DFT results

Within r²SCAN, ZnGaAlF6 [P312] is found to have a refractive indices for light polarised (across c) of 1.542 and a refractive indices for light polarised (along c) of 1.549. Cu<sub>2</sub>GaAlS<sub>4</sub> [I-42m, No. 121] was studied in r²SCAN (remark: signs depend on the cell's orientation), where its Pockels coefficient (r63) equals -0.13 pm/V. Within r²SCAN, SrAg2AsS4 [I222] is found to have an energy above hull of 104 meV/atom, a cohesive energy of 3.42 eV/atom, a states at Fermi level of 0.07 per eV per atom and an unenhanced Sommerfeld coefficient of 1.28 mJ/(mol K²). Within HSE06, BaSc<sub>3</sub>(BO<sub>3</sub>)<sub>4</sub> [R32, No. 155] is found to have a computed least direct gap of 0.34 eV. amorphous Cu50Zr32Si18 was studied in r²SCAN (remark: a learned potential made the glass; the density missed its lab check), where its mean coordination by solid-angle shells equals 11.783 and its mean bond length by solid-angle shells equals 2.782 Å. The 193Ir Mössbauer spectrum of Re6IrPd [P-6m2] was studied in r²SCAN, where its quadrupole splitting (Ir) equals -0.96 mm/s, its field gradient Vzz (Ir) equals -6.19 ×10²¹ V/m² and its field gradient's asymmetry (Ir) equals 0.00. Within r²SCAN with spin–orbit coupling, YFe<sub>2</sub>Al<sub>2</sub>B [P4/mmm, No. 123] is found to have a magnetic anisotropy constant of 0.052 MJ/m³ and a magnetic anisotropy energy of 0.014 meV per magnetic atom. Within HSE06 with spin–orbit coupling, holes in Bi2TeS2 [R3m] is found to have a Seebeck coefficient at 600 K (doping 1e+18 per cm³) of 42 μV/K. Within r²SCAN+rVV10 shifted to the HSE06 gap, RbKAs<sub>3</sub> [Fmmm, No. 69] is found to have a refractive index at 589 nm of 1.16. The 197Au Mössbauer spectrum of Fe<sub>3</sub>Pd<sub>4</sub>Au [Pmma, No. 51] was studied in r²SCAN, where its quadrupole splitting (Au) equals -0.58 mm/s, its field gradient Vzz (Au) equals -5.47 ×10²¹ V/m² and its field gradient's asymmetry (Au) equals 0.00. Within r²SCAN, cubic AlP (remark: signs depend on the cell's orientation) is found to have an ions' part of the Pockels coefficient (r41) of 0.47 pm/V. MnPtZn<sub>2</sub> [Pmmn, No. 59] was studied in r²SCAN with spin–orbit coupling, where its magnetic anisotropy energy equals 0.48 meV per magnetic atom.